Calculated properties

formula; space group; system; theory; remark; a_iso(⁶⁷Zn) [MHz]; axial component (A∥ − A_iso)/2 of the ⁶⁷Zn hyperfine tensor [MHz]
wurtzite ZnO; P63mc; Ag on Zn's site next to N on O's site, charge +2, spin 1, about Cs symmetry, nucleus: Zn with 4 O at 1.92 to 2.11 Å, 2.89 Å from the atom with the most spin, mean of 2 alike; DD-PBE0 on HSE06 geometries; the isotropic part lacks core polarization; 4.68; 1.08